DFT results

HSE06 (partly with r2SCAN force constants) + T-matrix and Boltzmann transport gives Mn on C's site in 3C-SiC [F-43m] (charge +1, 2 unpaired electrons, Mn relaxed off the site, like an interstitial beside a vacancy, no free-carrier scattering, 1e20 defects/cm³, 300 K, relaxation-time approximation) (remark: the same calculation in r2SCAN missed its lab check on dopants that give free carriers; the defect's scattering is probably a little low; leaves out scattering by the defect's spin or reorientation; may not be converged in the phonon mesh; from a small supercell, whose images affect the defect strongly) a phonon frequency f_50 at 50% of the accumulated κ_ph of 1.9 THz and a MFP below which phonons contribute 50% of the lattice thermal conductivity of 4000 nm.
DFT (PBEsol) gives S on the Al site at the coincidence interface between RuAl(110) and Ta-terminated TaN(0001) in the WC structure (areal solute density 1/1.51 nm⁻², commensurate 6:10 surface cells, θ = 24.7°, ε(TaN) = 1.6%, -0.5%) (remark: not checked against measurements; an idealized interface, with no sites tried inside the TaN) a solute binding energy at the most stable site relative to a substitutional site in bulk RuAl, negative if bound of -1.06 eV.
ωB97M-V//ωB97X-D3(BJ) predicts that the gas-phase dissociative electron attachment e⁻ + ZrCl3(dmp) → ZrCl2(dmp) + Cl⁻ (dmp: 3-dimethylaminopropyl) (remark: not checked against measurements) has a thermodynamic threshold (T = 0 K) of 1.32 eV.
ωB97M-V//r2SCAN+rVV10 gives adsorbed MoO₂Cl₂ on rutile TiO₂(110) after chlorination to 2.6 terminal plus 2.6 bridging Cl per nm² (adsorbed without dissociation, 0.87/nm²) (remark: not checked against measurements; depends on the slab's thickness) an adsorption energy, negative when adsorption is favourable of -1.37 eV.
harmonic transition-state theory on rev-vdW-DF2 gives CH₃C(CH)CH₃(a) → CH₃C(C)CH₃(a) + H(a) on the Al-terminated (110) face of Al₃Ti (remark: this method missed its lab check on barriers) a base-10 logarithm of the forward reaction rate constant in s⁻¹ at 200 °C of 9.3, a base-10 logarithm of the forward reaction rate constant in s⁻¹ at 300 °C of 10.0, a base-10 logarithm of the forward reaction rate constant in s⁻¹ at 400 °C of 10.5 and a log10(k_rev/s⁻¹) at 300 °C, per site at unit coverages of 10.9.
transition-state theory on r2SCAN+rVV10 gives trimethylindium adsorbed on a full inhibitor layer of aniline (bound by aniline → C6H6N* + ½ H2; 2.6 per nm²) on clean (110) facet of Mo (cell footprint 1.54 nm², gas pressure set to 10 Pa) (remark: not checked against measurements; with estimated vibrations) a log10 of the fractional coverage of physisorbed or chemisorbed intact molecules in equilibrium with the gas at 250 °C, not counting reactions of -5.3.
HSE06 on r2SCAN+rVV10 geometries gives Ge-doped polar orthorhombic Hf₀.₅Zr₀.₅O₂ (Pca2₁) with Ge on 6.25% of cation sites (biaxially strained (+1%) (001) film, single Hf₁₅Zr₁₅Ge₂O₆₄ SQS, coherent polarization reversal, O-crossing path through Pbcm (cation planes traversed)) (remark: not checked against measurements) a ferroelectric switching energy barrier of 222.8 meV per formula unit.
PBEsol ΔSCF on r2SCAN+rVV10 geometries predicts that a C atom (bonded to H and 2 C, and to W of the surface; C-C 1.43 to 1.47 Å, C-surface W 2.20 Å; one of 3 alike) of intact adsorbed benzene on uncovered (110) face of tungsten (θ = 0.88 nm⁻²) (remark: not checked against measurements) has a core-level C 1s binding-energy shift (relative to C bonded to H and 2 C in gaseous C6H6, after adding the adsorbate-free surface's work function) of -1.52 eV.
DFT (PBEsol) gives the band of the Si-O stretch of OH bonded to Si (mixed with the motion of the slab's own bonds; one mode per cell) at the reacting site before the step O-H* + HfCl4 → O-HfCl3* + HCl on dried amorphous SiO₂ with strained, exposed Si sites and 1.4 free OH/nm² (slab model with a cell area of 1.5 nm²) (remark: such values missed their lab check in r2SCAN+rVV10; one small patch, and a learned potential made the glass) a ν̃_harm of 937 cm^-1.
DFT (r2SCAN) gives wurtzite AlN with Dy on 33.3% of the cation sites (stress-free, one quasi-random Al32Dy16N48 cell, single domain) (remark: not checked against measurements) an elastic constant C11 of 256 GPa, an elastic constant C12 of 128 GPa, an elastic constant C13 of 120 GPa, an elastic constant C33 of 235 GPa and an elastic constant C44 of 75 GPa.
hybrid DFT (HSE06) gives nitrogen on the oxygen site in sinoite (Si₂N₂O) (charge 0, spin 1/2, about Cs symmetry, nucleus: Si with 1 O at 1.62 Å and 3 N at 1.72 Å, 4.17 Å from the atom with the most spin, mean of 2 alike) (remark: the isotropic part lacks core polarization) a weakest principal silicon-29 hyperfine coupling of -3.76 MHz, an intermediate-magnitude principal value of the ²⁹Si hyperfine tensor of -3.95 MHz and a largest-magnitude principal value of the ²⁹Si hyperfine tensor of -5.79 MHz.
PBE0-D3(BJ)//ωB97X-D3(BJ) gives gaseous Zr(OMe)4(OH2) (name: aquatetramethoxozirconium) (remark: not checked against measurements) a vertical ionisation energy (VIE) of 8.95 eV and an adiabatic IE of 8.14 eV.
B2GP-PLYP-D3(BJ)//ωB97X-D3(BJ) gives gaseous CF3OCF=CF2 (name: perfluoro(methyl vinyl ether)) (remark: not checked against measurements) an anion vertical electron detachment energy (VEDE) of 2.42 eV.
LAK + Boltzmann transport with a constant mean free path gives Lu2CoGa8 [P4/mmm] (r2SCAN structure) (remark: the same calculation in r2SCAN missed its lab check; so anisotropic that a polycrystal's value can lie far from the mean) an ordinary R_H at 295 K (H ∥ a, low-field limit, negative if electron-like) of -2.46 ×10⁻¹⁰ m³/C, an ordinary Hall coefficient R_0 in the low-field limit (T = 295 K, H ∥ c, negative for electrons) of -2.89 ×10⁻¹⁰ m³/C and a low-field ordinary Hall constant at 295 K, averaged over field directions (positive if hole-like) of -2.60 ×10⁻¹⁰ m³/C.
rev-vdW-DF2 predicts that PF₃_ad on the mixed Ni–Si termination of NiSi(111) already covered by Si adatoms at an areal density of 13.0 nm⁻² (periodic surface cell of 1.54 square nanometres) (remark: the search may have missed a lower arrangement of the layer) has a d(P_ads–Si_surf), shortest of 2.60 Å and a maximum F-P bond length within the adsorbate of 1.62 Å.
transition-state theory on rev-vdW-DF2//r2SCAN+rVV10 gives the reaction Hf(OiPr)4 → C12H27HfO4* + H* (by C-H scission; Hf(OiPr)4 = tetraisopropoxohafnium) at a full inhibitor layer of aniline (bound by aniline → C6H6N* + ½ H2; 1.9 per nm²) on clean (0001) facet of Ru (cell footprint 1.57 nm², gas pressure set to 10 Pa) (remark: not checked against measurements; an unconfirmed saddle; assumes that the H is carried off; with estimated vibrations) a lg(r_net / s⁻¹) per site, competing pathways excluded, T = 150 °C of 2.0, a lg(r_net / s⁻¹) per site, competing pathways excluded, T = 250 °C of 3.0 and a lg(r_net / s⁻¹) per site, competing pathways excluded, T = 350 °C of 1.9.
transition-state theory on rev-vdW-DF2//r2SCAN+rVV10 predicts that the reaction O-H* + MoOCl4 → O-MoOCl3* + HCl at a full inhibitor layer of bis(dimethylamino)dimethylsilane (bound by SiMe2(NMe2)2 + H* → SiC4H12N* + C2H7N; 1.8 per nm²), less one molecule per cell, on amorphous Al2O3 with 7.2 OH per nm² (1.11 nm² cell, gas at 10 Pa) (remark: not checked against measurements; one patch of a glass that a learned potential made; other bonds change too; the slab has a lower form; with estimated vibrations) has a log10 of the back-reaction rate constant in s⁻¹ at 400 °C of 6.0, an Arrhenius activation energy for desorption of the gaseous product at 400 °C of 0.35 eV and a log10 k in s⁻¹ for the product desorption step at 400 °C of 11.6.
r2SCAN-D4//ωB97X-D3(BJ) predicts that the dissociation of SiOF₂ into SiOF and F in the gas phase (remark: not checked against measurements) has a bond dissociation energy at 0 K of 6.04 eV.
RPBE//rev-vdW-DF2 predicts that the reaction Rh(acac)(CO)2(g) + 2 Al(CH3)2Cl(g) → RhAl(s) + Al(CH3)Cl2(g) + CH3CCC(CH3)O(g) + C2H2(g) + 3 CO(g) + 4 H2(g) (acac: acetylacetonate) (remark: this method missed its lab check, putting depositions too far uphill) has a reaction energy (electronic) of 6.12 eV, a ΔG_rxn (200 °C, each gas at 1 bar) of 0.77 eV, a ΔG_rxn (300 °C, each gas at 1 bar) of -0.14 eV and a ΔG_rxn (400 °C, each gas at 1 bar) of -1.05 eV.
HSE06 on r2SCAN geometries gives Mo-doped ZnO (P63mc, 6.25% of Zn sites substituted, 2.6×10²¹ cm⁻³) (non-SOC calculation, ordered array of neutral impurities, host at its undoped r2SCAN lattice constants) (remark: not checked against measurements; its carriers are neither clearly free nor bound) a VBM energy of the doped crystal relative to the pristine VBM, after alignment at the host cores of -0.077 eV, a valence-band-edge spectral weight after doping of 73 %, a projection of the VBM state onto Mo of 0.3 %, a valence band edge spin splitting (minority minus majority) of 0.025 eV, a ΔE_C on doping (host-core aligned) of -0.258 eV and a spectral weight retained by the conduction band edge of 96 %.
CCSD(T)//ωB97X-D3(BJ) predicts that the dissociative (e,2e) reaction of gas-phase SiFBr₃ leading to neutral SiBr₃ and the F⁺ ion (remark: not checked against measurements) has a thermodynamic threshold (T = 0 K) of 23.78 eV.
ωB97M-V/SMD//B3LYP-D4 with 12 explicit outer waters and a learned potential's vibrations gives the aqueous conversion of [Zn(SO4)(OH)(H2O)4]⁻ (octahedral, singlet, ligand bound by 1 sulfuryl O) to [Zn(SO4)(OH)(H2O)3]⁻ (trigonal bipyramidal, singlet, ligand bound by 1 sulfuryl O) (balanced by liquid water; ligand, in any protonation state: sulfate) (remark: not checked against measurements; unsure by about 10 kJ/mol) a ΔG⦵ at 25 °C of 10.0 kJ/mol.
scalar-relativistic r2SCAN gives the Ge + Pb system (two neutral atoms in free space) (different orbitals for different spins, lowest state found) an expectation value of the total spin-squared operator S² at r = 0.35 Å of 2.01, an expectation value of the total spin-squared operator S² at r = 0.4 Å of 1.00, an expectation value of the total spin-squared operator S² at r = 0.45 Å of 1.04, an expectation value of the total spin-squared operator S² at r = 0.5 Å of 2.01, an expectation value of the total spin-squared operator S² at r = 0.6 Å of 2.01 and an expectation value of the total spin-squared operator S² at r = 0.7 Å of 2.00.
r2SCAN+rVV10//rev-vdW-DF2 gives the fragmentation of adsorbed SiH₂N(CH₃)₂ into N(CH₃)₂ and SiH₂ adspecies on Si-terminated t-WSi₂(112) (remark: the same calculation in rev-vdW-DF2 missed its lab check) an activation energy from the adsorbed reactant of 0.45 eV.